DFT results

With hybrid DFT (HSE06), we obtain for the (110) surface of Fe3PtPd2 (space group Pmmm) (6.5 Å film) a magnetic moment of 1.81 Bohr magnetons per atom.